With MACE-MPA-0 (machine-learned potential), we obtain for In2Ca3O6 [I4/mmm, #139] (remark: without LO-TO splitting) a highest optical phonon frequency at Γ of 638 1/cm.
Calculations on YCsSe2 [R-3m, #166] (fixed CsLaSe2 cell) with GGA-PBEsol (remark: without LO-TO splitting) yield a highest optical phonon frequency at Γ of 176 1/cm.
With HSE, we obtain for La2Ba2O5 [C2/m, #12] (remark: without LO-TO splitting) a highest optical phonon frequency at Γ of 483 1/cm.
Calculations on AlNiP [I4/mmm] with PET-OMat-S (machine-learned potential) (remark: without LO-TO splitting) yield a highest optical phonon frequency at Γ of 435 1/cm.
Calculations on SrCsH2F [P4/mmm, #123] (+3% (001) biaxial strain, out-of-plane dimension fixed) with r²SCAN (remark: without LO-TO splitting) yield a highest optical phonon frequency at Γ of 917 1/cm.
Calculations on NaCaYF6 [P3] with HISS (remark: without LO-TO splitting) yield a highest optical phonon frequency at Γ of 437 1/cm.
With SevenNet-l3i5 (machine-learned potential), we obtain for BiScO4 [C2/c, #15] (remark: without LO-TO splitting) a highest optical phonon frequency at Γ of 614 1/cm.
With GGA-PBEsol, we obtain for RuFrF6 [R-3, #148] (remark: without LO-TO splitting) a highest optical phonon frequency at Γ of 636 1/cm.
With GGA-PBEsol, we obtain for HfVC [Fmmm] (remark: without LO-TO splitting) a highest optical phonon frequency at Γ of 594 1/cm.
With PET-OMat-S (machine-learned potential), we obtain for Fe2C [I4/mcm] (remark: without LO-TO splitting) a highest optical phonon frequency at Γ of 456 1/cm.
Calculations on H2SO4 [C2/c, #15] (6 GPa) with PET-OMAD-S+D3(BJ) (machine-learned potential) (remark: without LO-TO splitting) yield a highest optical phonon frequency at Γ of 2542 1/cm.
With GGA-PBEsol, we obtain for AuNiPd4 [P4/mmm, #123] (remark: without LO-TO splitting) a highest optical phonon frequency at Γ of 241 1/cm.